Computed values

Ta8Nb2Ni (C2/m); r2SCAN meta-GGA; Ni-site bond length averaged over the 8 nearest neighbours 2.771 Å